When CsTlCoCl4 [P2_1/m] is calculated with r²SCAN+U+rVV10, the zz component of the Cs electric-field-gradient tensor in its principal axis system is 2.88 ×10²¹ V/m², the quadrupole asymmetry parameter for cesium is 0.34, the absolute value of the nuclear quadrupole coupling constant of cesium is 0.239 MHz, the frequency of the uppermost Cs NQR line is 0.051 MHz, the zz component of the Tl electric-field-gradient tensor in its principal axis system is 7.93 ×10²¹ V/m² and the quadrupole asymmetry parameter for thallium is 0.57.
We ran r²SCAN+rVV10 on LiTlSnS2 [C2/m] and found that its zz component of the Li electric-field-gradient tensor in its principal axis system is 0.035 ×10²¹ V/m², its quadrupole asymmetry parameter for lithium is 0.61, its absolute value of the nuclear quadrupole coupling constant of lithium is 0.034 MHz, its frequency of the uppermost Li NQR line is 0.018 MHz, its zz component of the Tl electric-field-gradient tensor in its principal axis system is -10.2 ×10²¹ V/m² and its quadrupole asymmetry parameter for thallium is 0.84.
When MnSc2Se2S2 [Cm] is calculated with r²SCAN, the zz component of the Mn electric-field-gradient tensor in its principal axis system is -1.98 ×10²¹ V/m², the quadrupole asymmetry parameter for manganese is 0.24, the absolute value of the nuclear quadrupole coupling constant of manganese is 15.8 MHz and the frequency of the uppermost Mn NQR line is 4.68 MHz.
When CaBiO3 [P2_1/c] is calculated with r²SCAN, the zz component of the Ca electric-field-gradient tensor in its principal axis system is -3.43 ×10²¹ V/m², the quadrupole asymmetry parameter for calcium is 0.67, the absolute value of the nuclear quadrupole coupling constant of calcium is 3.38 MHz and the frequency of the uppermost Ca NQR line is 0.690 MHz.
We ran r²SCAN on Y2GeSi2 [Immm] and found that its zz component of the Si electric-field-gradient tensor in its principal axis system is -4.62 ×10²¹ V/m² and its quadrupole asymmetry parameter for silicon is 0.43.
We ran r²SCAN on Zr8Co2RhCu [C222] and found that its zz component of the Rh electric-field-gradient tensor in its principal axis system is -10.5 ×10²¹ V/m², its quadrupole asymmetry parameter for rhodium is 0.26, its zz component of the Cu electric-field-gradient tensor in its principal axis system is -0.41 ×10²¹ V/m², its quadrupole asymmetry parameter for copper is 0.02, its absolute value of the nuclear quadrupole coupling constant of copper is 2.16 MHz and its frequency of the uppermost Cu NQR line is 1.08 MHz.
When MgGa2SnO6 [R3] is calculated with r²SCAN, the zz component of the Mg electric-field-gradient tensor in its principal axis system is 0.62 ×10²¹ V/m², the quadrupole asymmetry parameter for magnesium is 0.00, the absolute value of the nuclear quadrupole coupling constant of magnesium is 2.96 MHz, the frequency of the uppermost Mg NQR line is 0.888 MHz, the zz component of the Sn electric-field-gradient tensor in its principal axis system is 3.76 ×10²¹ V/m² and the quadrupole asymmetry parameter for tin is 0.00.
When FeRhNbO6 [P4_2nm] is calculated with r²SCAN+U, the zz component of the Fe electric-field-gradient tensor in its principal axis system is -2.70 ×10²¹ V/m², the quadrupole asymmetry parameter for iron is 0.96, the zz component of the Rh electric-field-gradient tensor in its principal axis system is -13.9 ×10²¹ V/m², the quadrupole asymmetry parameter for rhodium is 0.13, the zz component of the Nb electric-field-gradient tensor in its principal axis system is 4.68 ×10²¹ V/m² and the quadrupole asymmetry parameter for niobium is 0.01.